Calculated properties

TlMgSbBr6 (P312), at 2 GPa by PBEsol => m_h* (harmonic average over directions) 1.798 m_e
Y5AgSe8 (I-4) by HSE06 => crystal density 6.006 g/cm3, avg. NN distance r_NN 2.842 angstrom, cell length a 8.670 angstrom, cell parameter along the c axis 8.711 angstrom, ⟨d⟩ from the Y site to its 8 NNs 3.003 angstrom
MgCu2In2S5 (Cm) by PBEsol => calculated band gap E_g 0.00 eV
MgTiCdGa (Pmmm) by PET-OMat-S (machine-learned potential) => modulus of rigidity (Hill average) 47.96 GPa, isotropic Young's modulus in the Voigt–Reuss–Hill (VRH) scheme 119.2 GPa, Hill-averaged Poisson ratio 0.242, aggregate compressional wave velocity V_P 4.923 km/s, polycrystalline shear wave velocity 2.872 km/s, Debye temperature from elastic constants 360.8 K